Calculations on MgCd2GeTe2Se2 (P3m1) with MPB, on r2SCAN+rVV10 with the gap of HSE06 yield a least pitch of two waveguides at 1550 nm of 893 nm.